Calculated properties

Crystal, Symmetry, System, Functional, "Distance from the Ni atom to its nearest neighbour, Se (charge +2) [Å]", "Distance from the Ni atom to its nearest neighbour, Se (charge +1) [Å]"
ordered Mg0.25Zn0.75Se, "P-43m, #215", "Ni(i) defect, an ordered alloy", r²SCAN, 2.43, 2.30